Simulation summary

compound	symmetry	theory	lattice constant a [Å]	lattice constant b [Å]	lattice constant c [Å]	density [g/cm³]
Cr2Fe	Fmmm	r2SCAN meta-GGA	2.860	3.944	12.07	7.795